Crystal  Case  Method  Remark  Result
α-cristobalite SiO2(101) with 4.9 single silanols per nm²  etch step (*O)3SiF + PF5(g) → (*O)2SiF2 + *OPF4 (PF5 breaking the Si-O back bond), 1.63 nm² cell  r2SCAN+rVV10  charges from the smooth valence density  transition-state Bader charge summed over all atoms of the incoming gas -0.12 e; total Bader charge of the gas-derived atoms in the adsorbed product state -0.13 e
(0001) face of beta-Si3N4 carrying 6.0 NH2 and 6.0 NH groups per square nanometer  etch step (*N)2(*NH)SnF + HF(g) → (*N)2SnF2···*NH2 (HF adding across the Sn-N back bond (to *NH); Sn in place of the reacting Si atom), 1.50 nm² cell  r2SCAN+rVV10  charges from the smooth valence density  total Bader charge of the gas-derived atoms in the adsorbed product state -0.25 e